| Compound | Symmetry | Theory | Energy of mixing from Ag2ZnGeSe4 and Cu2ZnGeSe4 in the I-42m structure [meV/atom] |
|---|---|---|---|
| Cu3AgZn2Ge2Se8 | C2 | r2SCAN | 7.857 |
| CuAgZnGeSe4 | C2 | PBEsol | 4.149 |